Computed values

compound; symmetry; theory; remark; relative energy vs. the I-4m2 polymorph [meV atom⁻¹]
ordered Si₀.₅Ge₀.₅; P6₃/mmc; PBE; doubtful: it includes the strain energy of another functional's geometry; 330.3
zinc-blende Si₀.₅Sn₀.₅; -; PBEsol; -; -132.1
SnGe; F-43m; PET-OMat-S (machine-learned potential); -; -130.6